Simulation summary

RuSb2U in P4/nmm, tetragonal by DFT-r2SCAN (remark: doubtful) => mean atomic volume 22.9 Å3/atom